With DFT (LDA), we obtain for ZrO2 (polar orthorhombic, Pca2_1) co-doped with Al on 6.25% and Si on 3.12% of cation sites, with charge-compensating vacancies on 1.56% of the O sublattice (zero stress, single Zr29Al2SiO63 SQS, lowest-energy unconstrained switching path found, 32 f.u. reversed) (remark: not checked against measurements; the polar phase is strongly distorted) a barrier height for polarization switching of 70.3 meV per formula unit.
Calculations on Y-doped wurtzite AlN with Y on 25% of cation sites, filling adjacent (0001) planes one after another (free of stress, Al36Y12N48 per cell, coherent 180° polarization switching through the hexagonal layered form) with DFT (LDA) (remark: not checked against measurements) yield a barrier height for polarization switching of 270.7 meV per formula unit and a relative energy of the reversed state (initial state = 0, dopants not redistributed) of 0.1 meV per formula unit.
With DFT (LDA), we obtain for Ca-Zr co-doped wurtzite GaN with 8.33% Ca and 8.33% Zr on the cation sites ((0001) film, biaxial strain ε = +2%, one Ga40Ca4Zr4N48 quasirandom cell, lowest-lying unconstrained +P to −P path found, 48 f.u.) (remark: not checked against measurements) a barrier height for polarization switching of 81.0 meV per formula unit.
With DFT-PBEsol, we obtain for wurtzite GaN doped with Mg on 18.8% of cation sites and charge-compensated by vacancies on 6.25% of the N sites (fully relaxed, one Ga39Mg9N45 SQS, uniform switching through the layered hexagonal (P6_3/mmc) structure) (remark: not checked against measurements; a structure has almost no gap, so the k-mesh may be too coarse) a barrier height for polarization switching of 302.1 meV per formula unit and a relative energy of the reversed state (initial state = 0, dopants not redistributed) of 4.5 meV per formula unit.
With DFT-PBEsol, we obtain for polar orthorhombic (Pca21) Hf0.5Zr0.5O2 with Ce on 12.5% of the cation sites ((111) film at -2% biaxial strain, one quasi-random Hf14Zr14Ce4O64 cell, uniform polarization reversal with the polar and spacer layers swapping roles) (remark: not checked against measurements) a barrier height for polarization switching of 21.4 meV per formula unit, a relative energy of the reversed state (initial state = 0, dopants not redistributed) of 4.7 meV per formula unit and a half the switched polarization along c of 47.7 μC/cm2.
Calculations on w-Al0.75Sc0.25N:(Si,C) with Si substituting 2.08% of cations and C substituting 2.08% of anions (zero stress, single Al35Sc12SiCN47 SQS, lowest-energy unconstrained switching path found, 48 f.u. reversed) with DFT (LDA) (remark: not checked against measurements) yield a barrier height for polarization switching of 73.6 meV per formula unit.
Calculations on wurtzite Zn0.67Mg0.33O with Ga on 4.17% of the cation sites and compensating vacancies on 2.08% of the cation sites (stress-free, one quasi-random Zn29Mg16Ga2O48 cell, lowest unconstrained path found for polarization reversal in 48 formula units) with HSE06 on r2SCAN+rVV10 geometries (remark: not checked against measurements) yield a barrier height for polarization switching of 52.1 meV per formula unit.
With r2SCAN+rVV10, we obtain for wurtzite Al0.67Sc0.33N with Ca on 4.17% of the cation sites and Hf on 4.17% of the cation sites (stress-free, one quasi-random Al28Sc16Hf2Ca2N48 cell, lowest unconstrained path found for polarization reversal in 48 formula units) (remark: not checked against measurements) a barrier height for polarization switching of 55.9 meV per formula unit.
Calculations on Ca-Zr co-doped wurtzite AlN with 16.7% Ca and 16.7% Zr on the cation sites ((0001) film, biaxial strain ε = -2%, one Al32Ca8Zr8N48 quasirandom cell, lowest-lying unconstrained +P to −P path found, 48 f.u.) with HSE06 on r2SCAN+rVV10 geometries (remark: not checked against measurements) yield a barrier height for polarization switching of 34.4 meV per formula unit.
With DFT (LDA), we obtain for Mg-Ta co-doped wurtzite GaN with 4.17% Mg and 2.08% Ta on the cation sites (zero stress, single Ga45Mg2TaN48 SQS, lowest-energy unconstrained switching path found, 48 f.u. reversed) (remark: not checked against measurements) a barrier height for polarization switching of 115.1 meV per formula unit.
With r2SCAN+rVV10, we obtain for Be-substituted polar orthorhombic HfO2 with Be on 3.12% of cation sites and 1.56% of the O sites vacant to compensate it ((001) film, biaxial strain ε = 0%, one Hf31BeO63 quasirandom cell, lowest-lying unconstrained +P to −P path found, 32 f.u.) (remark: not checked against measurements) a barrier height for polarization switching of 47.9 meV per formula unit.
Calculations on Be-Ge co-doped wurtzite AlN with 12.5% Be and 12.5% Ge on the cation sites (fully relaxed, one Al36Be6Ge6N48 SQS, uniform switching through the layered hexagonal (P6_3/mmc) structure) with DFT-PBEsol (remark: not checked against measurements) yield a barrier height for polarization switching of 257.5 meV per formula unit, a relative energy of the reversed state (initial state = 0, dopants not redistributed) of -0.3 meV per formula unit and a half the switched polarization along c of 137.8 μC/cm2.
With DFT-r2SCAN, we obtain for Cd-substituted wurtzite ZnO (8.33% cation-site substitution) ((0001) film, biaxial strain ε = +3%, one Zn44Cd4O48 quasirandom cell, lowest-lying unconstrained +P to −P path found, 48 f.u.) (remark: not checked against measurements) a barrier height for polarization switching of 45.2 meV per formula unit.
Calculations on Mg-W co-doped wurtzite AlN with 12.5% Mg and 4.17% W on the cation sites (zero stress, single Al40Mg6W2N48 SQS, lowest-energy unconstrained switching path found, 48 f.u. reversed) with HSE06 on r2SCAN+rVV10 geometries (remark: not checked against measurements) yield a barrier height for polarization switching of 70.4 meV per formula unit.
With HSE06 on r2SCAN+rVV10 geometries, we obtain for wurtzite ZnO doped with Hf (2.08% of cation sites), charge-compensated by cation vacancies (2.08% of cation sites) (fully relaxed, one Zn46HfO48 SQS, uniform switching through the layered hexagonal (P6_3/mmc) structure) (remark: not checked against measurements) a barrier height for polarization switching of 97.3 meV per formula unit.
With HSE06 on r2SCAN+rVV10 geometries, we obtain for Y-substituted wurtzite AlN (33.3% cation-site substitution) ((0001) film, biaxial strain ε = +3%, one Al32Y16N48 quasirandom cell, lowest-lying unconstrained +P to −P path found, 48 f.u.) (remark: not checked against measurements) a barrier height for polarization switching of 26.8 meV per formula unit.